{"formula": "intermetallic MnNi6Zn", "sg": "P-6m2", "xc": "DFT (r2SCAN)", "formation energy per atom [eV/atom]": -0.13}
{"formula": "intermetallic Ag4Ir5", "sg": "I4/mmm", "xc": "DFT (r2SCAN)", "electronic DOS in a window of about ±0.2 eV centered on the Fermi energy [states/eV per atom]": 0.679}